{"compound": "CdAlAsSe", "space_group": "R3m", "system": "T/K = 300", "method": "r2SCAN+rVV10", "lattice thermal conductivity within one 100 nm grain (a) [W/(m K)]": 7.3, "lattice thermal conductivity within one 100 nm grain (b) [W/(m K)]": 7.3, "lattice thermal conductivity within one 100 nm grain (c) [W/(m K)]": 4.0}
{"compound": "Ga2SeS2", "space_group": "Cc", "system": "T/K = 300", "method": "r2SCAN meta-GGA", "lattice thermal conductivity within one 100 nm grain (a) [W/(m K)]": 3.2, "lattice thermal conductivity within one 100 nm grain (b) [W/(m K)]": 2.9, "lattice thermal conductivity within one 100 nm grain (c) [W/(m K)]": 4.5}
{"compound": "Ba3Cr2S6", "space_group": "R-3c", "system": "T/K = 600", "method": "r2SCAN meta-GGA", "lattice thermal conductivity within one 100 nm grain (a) [W/(m K)]": 0.77, "lattice thermal conductivity within one 100 nm grain (b) [W/(m K)]": 0.77, "lattice thermal conductivity within one 100 nm grain (c) [W/(m K)]": 1.5}
{"compound": "LaGaOS2", "space_group": "Pca21", "system": "T/K = 300", "method": "r2SCAN meta-GGA", "lattice thermal conductivity within one 100 nm grain (a) [W/(m K)]": 3.8, "lattice thermal conductivity within one 100 nm grain (b) [W/(m K)]": 1.4, "lattice thermal conductivity within one 100 nm grain (c) [W/(m K)]": 4.6}
{"compound": "InAlSe2", "space_group": "I4/mcm", "system": "at 300 K", "method": "r2SCAN+rVV10", "lattice thermal conductivity within one 100 nm grain (a) [W/(m K)]": 0.74, "lattice thermal conductivity within one 100 nm grain (b) [W/(m K)]": 0.74, "lattice thermal conductivity within one 100 nm grain (c) [W/(m K)]": 5.6}
{"compound": "4H-barium manganite", "system": "T/K = 600", "method": "r2SCAN+U", "lattice thermal conductivity within one 100 nm grain (a) [W/(m K)]": 2.5, "lattice thermal conductivity within one 100 nm grain (b) [W/(m K)]": 2.5, "lattice thermal conductivity within one 100 nm grain (c) [W/(m K)]": 3.1}
{"compound": "YAgO2", "space_group": "P63/mmc", "system": "T/K = 600", "method": "r2SCAN meta-GGA", "lattice thermal conductivity within one 100 nm grain (a) [W/(m K)]": 4.4, "lattice thermal conductivity within one 100 nm grain (b) [W/(m K)]": 4.4, "lattice thermal conductivity within one 100 nm grain (c) [W/(m K)]": 7.3}
{"compound": "RbInS2", "space_group": "I4/mcm", "system": "at 300 K", "method": "r2SCAN+rVV10", "lattice thermal conductivity within one 100 nm grain (a) [W/(m K)]": 1.7, "lattice thermal conductivity within one 100 nm grain (b) [W/(m K)]": 1.7, "lattice thermal conductivity within one 100 nm grain (c) [W/(m K)]": 4.2}